| Crystal | System | Functional | Remark | ΔEB(Zn 1s, initial state) with respect to the pristine-film Zn average [eV] | Initial-state Zn 1s core-level shift (CLS) from the same atom's binding energy in the pristine structure [eV] |
|---|---|---|---|---|---|
| amorphous oxide of Ga and Zn in the atomic ratio 2:1 | Zn atom (bonded to 4 O; to 3 O without the defect; 2.91 Å from the defect) at an O vacancy holding two H (charge 0; as two H on metals; the missing O was bonded to 2 Ga and 1 Zn; nearest metals Ga at 2.0 Å, Zn at 2.0 Å, Ga at 2.3 Å, Ga at 3.2 Å and Ga at 3.2 Å) | r2SCAN meta-GGA | not checked against measurements; a learned potential made the glass; with the core hole its sign may differ | -0.20 | -0.54 |
| amorphous oxide of Ga and Zn in the atomic ratio 1:2 | Zn atom (with a share of the trapped electrons; neighbours O at 1.98, 2.12 and 2.34 Å; nearest metal Zn at 2.40 Å; 3.78 Å from the defect) at interstitial H (charge -1; as a hydroxyl; nearest metals Ga at 2.4 Å, Ga at 2.5 Å, Zn at 2.8 Å, Ga at 2.8 Å and Zn at 3.3 Å) | r2SCAN meta-GGA | not checked against measurements; a learned potential made the glass; it may ionize in a larger cell; metals trap two of the electrons, and in HSE06 such forms are almost never as stable as charge +1; includes a lasting rearrangement of the glass; without the cell's charged background, about 0.2 eV higher per unit of positive charge; with the core hole its sign may differ | 0.42 | 0.46 |
| amorphous oxide of Ga and Zn in the atomic ratio 1:5 | Zn atom (bonded to 3 O and 1 H; to 4 O without the defect; 1.90 Å from the defect) at an O vacancy holding one H (charge -1; as H on metal; the missing O was bonded to 2 Ga and 1 Zn; nearest metals Ga at 1.6 Å, Zn at 2.0 Å, Ga at 2.9 Å, Zn at 3.0 Å and Zn at 3.3 Å) | r2SCAN meta-GGA | not checked against measurements; a learned potential made the glass; metals trap two of the electrons, and in HSE06 such forms are almost never as stable as charge +1; without the cell's charged background, about 0.2 eV higher per unit of positive charge; with the core hole its sign may differ | 0.90 | 0.70 |
| amorphous oxide of In and Zn in the atomic ratio 1:5 | Zn atom (bonded to 4 O; 2.57 Å from the defect) at interstitial H (charge +1; as a hydroxyl; nearest metals Zn at 2.3 Å, Zn at 2.3 Å, Zn at 2.6 Å, Zn at 2.6 Å and Zn at 2.7 Å) | r2SCAN meta-GGA | not checked against measurements; a learned potential made the glass; without the cell's charged background, about 0.2 eV higher per unit of positive charge; with the core hole its sign may differ | -0.01 | 0.08 |
| non-crystalline In–Ga–Zn oxide with [In]:[Ga]:[Zn] = 1:1:4 | Zn atom (bonded to 4 O; 3.41 Å from the defect) at an O vacancy holding one H (charge -1; as H on metal; the missing O was bonded to 2 Ga and 2 Zn; nearest metals Zn at 1.3 Å, Ga at 1.9 Å, Ga at 2.4 Å, Zn at 2.5 Å and Zn at 2.9 Å) | r2SCAN meta-GGA | not checked against measurements; a learned potential made the glass; metals trap two of the electrons, and in HSE06 such forms are almost never as stable as charge +1; without the cell's charged background, about 0.2 eV higher per unit of positive charge; with the core hole its sign may differ | 0.31 | 0.18 |
| non-crystalline In–Ga–Zn oxide with [In]:[Ga]:[Zn] = 1:3:6 | Zn atom (bonded to 4 O; 3.22 Å from the defect) at an O vacancy holding two H (charge +2; as one H on metal and a hydroxyl; the missing O was bonded to 2 Ga and 1 Zn; nearest metals Ga at 1.8 Å, Ga at 1.9 Å, Zn at 2.6 Å, Zn at 3.2 Å and Ga at 3.4 Å) | r2SCAN meta-GGA | not checked against measurements; a learned potential made the glass; without the cell's charged background, about 0.2 eV higher per unit of positive charge; with the core hole its sign may differ | -0.34 | -0.12 |
| amorphous Ga-Zn oxide (Ga:Zn = 1:1) | Zn atom (bonded to 4 O; 3.65 Å from the defect) at interstitial H (charge -1; as a hydroxyl; nearest metals Ga at 2.5 Å, Ga at 2.6 Å, Zn at 2.6 Å, Zn at 2.9 Å and Zn at 3.4 Å) | r2SCAN meta-GGA | not checked against measurements; a learned potential made the glass; metals trap two of the electrons; includes a lasting rearrangement of the glass; without the cell's charged background, about 0.2 eV higher per unit of positive charge; with the core hole its sign may differ | 0.34 | 0.04 |
| amorphous InGaZnO4 quenched at 270 K/ps | Zn atom (neighbours O at 1.91, 1.99 and 2.03 Å; H at 1.70 Å; nearest metal Zn at 2.87 Å; 1.7 Å from the defect) at an O vacancy holding one H (charge -1; as H on metal; the missing O was bonded to 1 In, 1 Ga and 2 Zn; nearest metals Ga at 1.7 Å, Zn at 1.9 Å, In at 2.1 Å, Zn at 2.2 Å and Zn at 3.4 Å) | r2SCAN meta-GGA | not checked against measurements; a learned potential made the glass; metals trap two of the electrons, and in HSE06 such forms are almost never as stable as charge +1; without the cell's charged background, about 0.2 eV higher per unit of positive charge; with the core hole its sign may differ | 0.66 | 0.32 |
| amorphous oxide of In and Zn in the atomic ratio 1:1 | Zn atom (bonded to 4 O; 3.62 Å from the defect) at an O vacancy (charge 0; the missing O was bonded to 1 In and 2 Zn; nearest metals Zn at 1.7 Å, In at 1.8 Å, Zn at 2.3 Å, Zn at 3.4 Å and Zn at 3.5 Å) | r2SCAN meta-GGA | not checked against measurements; a learned potential made the glass; the structure isn't a minimum in HSE06; with the core hole its sign may differ | 0.14 | 0.02 |
| non-crystalline In–Ga–Zn oxide with [In]:[Ga]:[Zn] = 1:2:1 | Zn atom (bonded to 4 O; 3.80 Å from the defect) at an O vacancy holding one H (charge -1; as H on metal; the missing O was bonded to 1 In, 1 Ga and 1 Zn; nearest metals Ga at 1.6 Å, Zn at 1.7 Å, In at 2.5 Å, Zn at 3.2 Å and Ga at 3.2 Å) | r2SCAN meta-GGA | not checked against measurements; a learned potential made the glass; metals trap two of the electrons, and in HSE06 such forms are almost never as stable as charge +1; without the cell's charged background, about 0.2 eV higher per unit of positive charge; with the core hole its sign may differ | 0.27 | -0.46 |